At the HISS level, an O vacancy near the interface of amorphous HfO2 on amorphous InGa3Zn2O8 (4.1 Å into the amorphous InGa3Zn2O8 from interface 1, at a site bonded to 1 Ga + 2 In) (remark: one site in one model; one charge is only metastable; the glass itself may hold the carrier; a nearby site is lower; a lower structure may be missing; the same calculation in HSE06 missed its lab check) shows a (+2/+1) charge transition level above the a-InGa3Zn2O8 VBM of 3.87 eV.
According to HSE06, V_O–2H complex near the interface of a-Al2O3 on a-InGa3Zn2O8 (z = 2.6 Å into amorphous InGa3Zn2O8, with z = 0 at interface 1) (remark: one site in one model; the glass itself may hold the carrier; the passivant doesn't stay bonded at the defect; includes a wider rearrangement of the stack; an unsure charge correction; its depth differs with its charge; this method missed its lab check) has a (+4/+2) charge transition level above the a-InGa3Zn2O8 VBM of 2.40 eV.